{"compound": "Mo", "space_group": "Im-3m", "system": "Re on Mo's site next to a vacancy of Mo, in the lowest form on its migration path", "method": "DFT (PBEsol)", "remark": "a rival form or path lies close; this method missed its lab check", "relaxation volume [Å3]": -6.6}
{"compound": "Al3Zr", "space_group": "I4/mmm", "system": "Zr on Al's site, site of multiplicity 4 and symmetry 4mm, D023 structure", "method": "DFT (r2SCAN)", "relaxation volume in a 128-site supercell [Å3]": 10.4, "Bader charge of the Zr antisite atom [e]": 0.64}
{"compound": "Al2Cu", "space_group": "I4/mcm", "system": "B bound to the Cu vacancy, B next to 2 Cu and 8 Al", "method": "DFT (r2SCAN)", "remark": "rough, from a coarse k-mesh", "relaxation volume [Å3]": -7.8}
{"compound": "sapphire (Al2O3)", "system": "vacant O site adjacent to Cl replacing O, in the lowest form on its migration path", "method": "DFT (PBEsol)", "remark": "a rival form or path lies close; the pair may not be bound; not checked against measurements", "ΔV_rel (q = +3, E_F = E_V) [Å3]": 17.3, "relaxation volume for q = +3, E_F at the CBM [Å3]": 41.8}
{"compound": "Si2Zr", "space_group": "Cmcm", "system": "Al replacing Si, the 4c Si site whose nearest neighbor is Si at 2.39 Å", "method": "DFT (r2SCAN)", "relaxation volume in a 216-site supercell [Å3]": 2.8, "shortest defect–Si distance [Å]": 2.47, "displacement of the Al defect atom from its site center [Å]": 0.20, "Q_Bader(Al), defect atom [e]": 0.56}
{"compound": "bcc Fe", "system": "substitutional Co", "method": "RPBE", "remark": "this method missed its lab check", "relaxation volume [Å3]": 1.4, "rate of change of formation energy with (110) in-plane biaxial tensile strain [meV/%]": -17, "dE_f/dε (uniaxial stress ∥ [100], tensile ε > 0) [meV/%]": -5}
{"compound": "CoSi", "space_group": "P213", "system": "W replacing Co", "method": "DFT (r2SCAN)", "relaxation volume in a 216-site supercell [Å3]": 11.2, "shortest defect–Si distance [Å]": 2.36, "displacement of the W defect atom from its site center [Å]": 0.06, "Q_Bader(W), defect atom [e]": -0.06}
{"compound": "fcc Ir", "system": "Ru-vacancy complex, in the lowest form on its migration path", "method": "DFT (r2SCAN)", "remark": "a rival form or path lies close; the same calculation in PBEsol missed its lab check", "relaxation volume [Å3]": -6.1}
{"compound": "Ni", "space_group": "Fm-3m", "system": "substitutional Sc", "method": "DFT (PBEsol)", "remark": "the same calculation in RPBE missed its lab check", "relaxation volume [Å3]": 6.9, "rate of change of formation energy with (111) in-plane biaxial tensile strain [meV/%]": -138, "dE_f/dε (uniaxial stress ∥ [100], tensile ε > 0) [meV/%]": -27}
{"compound": "beta-N4Si3", "space_group": "P63/m", "system": "Mn in an interstitial position, in the lowest form on its migration path", "method": "DFT (r2SCAN)", "remark": "a doubtful electronic state; not checked against measurements", "relaxation volume ΔV_rel of the 0 charge state [Å3]": 2.7}
{"compound": "Pt", "space_group": "Fm-3m", "system": "interstitial N, in the lowest form on its migration path", "method": "RPBE", "remark": "the same calculation in PBEsol missed its lab check", "relaxation volume [Å3]": 11.7}
{"compound": "Hf", "space_group": "P63/mmc", "system": "O–vacancy complex, O next to 5 Hf", "method": "DFT (r2SCAN)", "remark": "rough, from a coarse k-mesh", "relaxation volume [Å3]": -5.2}
{"compound": "bixbyite In2O3", "space_group": "Ia-3", "system": "As on In's site, in its lowest form at each charge", "method": "DD-r²SCAN", "remark": "not checked against measurements", "ΔV_rel (q = +2, E_F = E_V) [Å3]": -9.1, "relaxation volume for q = +2, E_F at the CBM [Å3]": 2.3, "strain derivative of the defect formation energy, dE_f/dε, for biaxial tension in the (001) plane, q = +2, E_F at the VBM [meV/%]": 105, "minimum ∂E_form/∂ε over orientations, uniaxial tension along [110] with lateral relaxation, charge state +2, Fermi level at E_v [meV/%]": 5, "formation energy change per unit tensile strain under [110] uniaxial stress, highest value over orientations, q = +2, E_F at the valence band maximum [meV/%]": 67}
{"compound": "4H-CSi", "space_group": "P63mc", "system": "W in an interstitial position, in its lowest form at each charge", "method": "hybrid DFT (HSE06)", "remark": "not checked against measurements", "ΔV_rel (q = +1, E_F = E_V) [Å3]": 15.0, "relaxation volume for q = +1, E_F at the CBM [Å3]": 15.4, "strain derivative of the defect formation energy, dE_f/dε, for biaxial tension in the (001) plane, q = +1, E_F at the VBM [meV/%]": -537, "strain coefficient of the formation energy for uniaxial stress along [100], tension positive, charge state q = +1, E_F = VBM [meV/%]": -212}
{"compound": "HfSiO4", "space_group": "I41/amd", "system": "interstitial Ga, in the lowest form on its migration path", "method": "DFT (r2SCAN)", "remark": "not checked against measurements", "ΔV_rel (q = +3, E_F = E_V) [Å3]": 11.2, "relaxation volume for q = +3, E_F at the CBM [Å3]": 23.1}
{"compound": "hexagonal GaN", "system": "vacant Ga site adjacent to Zn replacing Ga, in the lowest form on its migration path", "method": "DFT (r2SCAN)", "remark": "the pair may not be bound; a rival form or path lies close; an unsure charge correction; not checked against measurements", "ΔV_rel (q = -4, E_F = E_V) [Å3]": 7.4, "relaxation volume for q = -4, E_F at the CBM [Å3]": -15.5}
{"compound": "MgO", "space_group": "Fm-3m", "system": "C replacing O, in its lowest form at each charge", "method": "DFT (r2SCAN)", "remark": "not checked against measurements", "ΔV_rel (q = -1, E_F = E_V) [Å3]": 9.6, "relaxation volume for q = -1, E_F at the CBM [Å3]": -0.2}
{"compound": "fcc Cu", "system": "substitutional In", "method": "RPBE", "remark": "the same calculation in PBEsol missed its lab check", "relaxation volume [Å3]": 10.6, "rate of change of formation energy with (111) in-plane biaxial tensile strain [meV/%]": -108, "dE_f/dε (uniaxial stress ∥ [100], tensile ε > 0) [meV/%]": -15}
{"compound": "alpha-quartz SiO2", "space_group": "P3221", "system": "Hg on Si's site, in its lowest form at each charge", "method": "DFT (r2SCAN)", "remark": "not checked against measurements", "ΔV_rel (q = -1, E_F = E_V) [Å3]": 22.4, "relaxation volume for q = -1, E_F at the CBM [Å3]": 7.5}
{"compound": "beta-Ga2O3", "system": "O self-interstitial adjacent to Al replacing Ga, in its lowest form at each charge", "method": "DD-r²SCAN", "remark": "not checked against measurements", "relaxation volume ΔV_rel of the 0 charge state [Å3]": 4.9, "formation energy sensitivity to equibiaxial tensile strain in the (001) plane for the defect with charge 0, ∂E_form/∂ε [meV/%]": -96, "formation energy change per unit tensile strain under [100] uniaxial stress, defect charge 0 [meV/%]": 17}
{"compound": "monoclinic HfO2", "space_group": "P21/c", "system": "F replacing O adjacent to C replacing O, in its lowest form at each charge", "method": "DD-r²SCAN", "remark": "the pair may not be bound; not checked against measurements", "ΔV_rel (q = +4, E_F = E_V) [Å3]": -1.6, "relaxation volume for q = +4, E_F at the CBM [Å3]": 3.4}
{"compound": "CuAu-I ordered InGaAs2", "space_group": "P-4m2", "system": "vacancy of As next to interstitial H, an ordered alloy, in its lowest form at each charge", "method": "DD-r²SCAN", "remark": "not checked against measurements", "ΔV_rel (q = +2, E_F = E_V) [Å3]": 8.1, "relaxation volume for q = +2, E_F at the CBM [Å3]": 40.1, "strain derivative of the defect formation energy, dE_f/dε, for biaxial tension in the (001) plane, q = +2, E_F at the VBM [meV/%]": -80, "formation energy change per unit tensile strain under uniaxial stress along [100] (tetragonal axes), lowest value over orientations, q = +2, E_F at the valence band maximum [meV/%]": -105, "maximum strain derivative of the defect formation energy over orientations, uniaxial tension along [100] of the tetragonal cell, charge state +2, Fermi level at the VBM [meV/%]": 26}
{"compound": "Al3Li", "space_group": "Pm-3m", "system": "Al-on-Li antisite defect", "method": "DFT (r2SCAN)", "relaxation volume in a 216-site supercell [Å3]": 0.6, "shortest defect–Al distance [Å]": 2.83, "Q_Bader(Al), defect atom [e]": 0.15}
{"compound": "ordered Hf0.5Zr0.5O2", "space_group": "Pc", "system": "vacant O site adjacent to Si replacing Hf, an ordered alloy, in its lowest form at each charge", "method": "hybrid DFT (HSE06)", "remark": "not checked against measurements", "ΔV_rel (q = +2, E_F = E_V) [Å3]": -2.9, "relaxation volume for q = +2, E_F at the CBM [Å3]": 0.6, "strain derivative of the defect formation energy, dE_f/dε, for biaxial tension in the (001) plane, q = +2, E_F at the VBM [meV/%]": 54, "strain coefficient of the formation energy for uniaxial stress along [100], tension positive, charge state q = +2, E_F = VBM [meV/%]": -36}